| Crystal | Space group | Theory | Result |
|---|---|---|---|
| NaPb2SbS4 | Fmm2, No. 42 | r2SCAN+rVV10 | formation energy from the elements -0.73 eV atom⁻¹ |
| Lu2AsBr2 | P-3m1 | rev-vdW-DF2 | mean atomic volume 26.4 Å^3/atom |